Calculated properties

H-covered Ge(111) with one adatom bound to each topmost Ge, etch step (*Ge)SiCl3 → *GeCl + SiCl2(g) (SiCl2 leaving), 1.25 nm² slab model by r2SCAN+rVV10 → length of the newly formed Ge–Cl bond in the product 2.20 Å